DFT results

| Formula | Symmetry | Case | Theory | Remark | Result |
|---|---|---|---|---|---|
| Cu2TeI6 | R-3, no. 148 | - | HSE06+D3(BJ) | doubtful | effective mass of electrons 0.74 m_0 |
| LaNi2B2C | I4/mmm | on the lattice of LaIr2B2C | MACE-MPA-0 (machine-learned potential) | without LO-TO splitting | highest-frequency Γ mode without LO–TO splitting 1170 cm^-1 |
| Sc2InAlN4 | P4mm | +0.75% biaxial strain in the (001) plane | PBEsol | - | cell volume per atom 11.0 Å³ per atom |
| MgLi2GeSeS3 | P1, no. 1 | - | r2SCAN | - | static k value 6.9 |
| theta-MnN | - | (001) biaxial strain, ε = +1.6% | HSE06 | - | net magnetic moment μ 0.00 Bohr magnetons per atom |
| CuNb3 | Cmmm, no. 65 | - | PBEsol | - | transverse elastic wave velocity in the polycrystal 2.335 km s⁻¹; Debye temperature (elastic) 310.9 K |
| Ga2BAs3 | I-4m2, no. 119 | (001) biaxial strain, ε = +3% | HSE12 | - | calculated band gap 1.41 eV |
| Ga2ZnCu3 | P4/mmm, no. 123 | - | r2SCAN | - | cell volume per atom 13.0 Å³ per atom |
| CoSrO6Br | P312, no. 149 | - | LDA+U | - | frequency of the lowest Γ-point optical mode (negative values denote imaginary frequencies) 133.7 cm^-1; average electronic part of the relative permittivity 4.829; static refractive index n(0) averaged over directions 2.197 |
| Ir3Re | P6_3/mmc, no. 194 | - | OFR2 | doubtful | density of states within about 0.2 eV of the Fermi energy 0.805 states/eV per atom |
| Ca4TeSe3 | R-3m | on the lattice of Sr4TeSe3 | r2SCAN | - | average nearest-neighbor distance 3.175 Å; mean bond length between the Ca site and its 6 nearest neighbours 3.192 Å |
| Ni2Dy2Te | P-6m2, no. 187 | - | PBEsol+DMFT | - | maximum dynamically screened moment of a d shell in the paramagnetic state 0.111 μ_B; largest instantaneous d-shell moment m_inst 1.013 μ_B; quasiparticle mass renormalisation 1.217 |
| MgCaTe2 | R-3m, no. 166 | - | HSE06 | - | effective mass of electrons 0.30 m_0 |
| fluorite-type LaH2 | Fm-3m | +3% biaxial strain in the (110) plane, other dimensions held | PET-OMat-S (machine-learned potential) | - | total energy per atom referenced to zero strain 11.98 meV atom⁻¹; mean in-plane normal stress in the tension-positive convention 3.943 GPa |
| Al2GaNiAu2Ti3 | Amm2, no. 38 | - | r2SCAN | - | density of states within about 0.2 eV of the Fermi energy 0.697 states/eV per atom |
| MoTaZrSi6 | P2, no. 3 | - | r2SCAN | - | electrical resistivity at 300 K 34.3 uOhm cm |
| TaNbCo | Fmmm | - | TM | - | density of states within about 0.2 eV of the Fermi energy 0.879 states/eV per atom |
| CuI | P-3m1 | - | PET-MAD-S 1.6+D3(BJ) (machine-learned potential) | - | frequency of the lowest Γ-point optical mode (negative values denote imaginary frequencies) 23.59 cm^-1 |
| BaTiN2 | P4/nmm | - | r2SCAN | doubtful | harmonic average of the effective mass of holes over crystal directions 0.846 m_0 |
| AlCdLiTe3 | Cm, no. 8 | - | HSE06 | - | cell volume per atom 31.6 Å³ per atom |
| ThNF | R-3m | +2.25% biaxial strain in the (0001) plane, other dimensions held | r2SCAN | - | total energy per atom referenced to zero strain 16.77 meV atom⁻¹; mean in-plane normal stress in the tension-positive convention 7.149 GPa |
| Al5Ga | P-3m1, no. 164 | - | vdW-DF3-opt2 | - | cell volume per atom 16.7 Å³ per atom |
| Al2GaAs2Sb | I-4m2, no. 119 | - | LDA | - | C13 51.12 GPa; C33 103.1 GPa; C44 46.84 GPa; Hill-averaged Poisson ratio 0.269; theoretical Vickers hardness (Hv, empirical model) 5.629 GPa; longitudinal wave speed cL in a polycrystal 5.115 km s⁻¹ |
| SnPbNa2Cl6 | R3, no. 146 | -3% [0001] uniaxial strain, lateral dimensions fixed | AM05 | - | total energy per atom referenced to zero strain 2.399 meV atom⁻¹; uniaxial stress σ (positive in tension) -0.719 GPa |
| RbCsHOF | Cm, no. 8 | - | PBEsol | without LO-TO splitting | highest-frequency Γ mode without LO–TO splitting 3714 cm^-1 |
| Co4AgTa | F-43m, no. 216 | same cell size and shape as TaRhCo4 | PET-OMat-S (machine-learned potential) | - | frequency of the lowest Γ-point optical mode (negative values denote imaginary frequencies) 127.5 cm^-1 |
| Au2BrI | P-421m | - | r2SCAN+D3(BJ) | - | frequency of the lowest Γ-point optical mode (negative values denote imaginary frequencies) 19.52 cm^-1 |
| CaCP2 | R-3m, no. 166 | - | LDA | - | formation energy from the elements 0.07 eV atom⁻¹ |
| LaSn2 | Fd-3m | - | AM05 | - | cell volume per atom 27.6 Å³ per atom |
| triclinic CaGe2O5 | - | (100) biaxial strain, ε = -1% | HSE06 | - | distance from Ge to its farthest first-shell neighbor 1.967 Å; perpendicular strain ε⊥ along the (100) normal 0.542 % |
| CdPt3 | Pm-3m, no. 221 | - | LDA | doubtful | average electron speed at the Fermi level 3.915 10⁵ m/s |
| ZnRh3Sr2 | R-3m, no. 166 | - | LDA | - | calculated band gap 0.00 eV |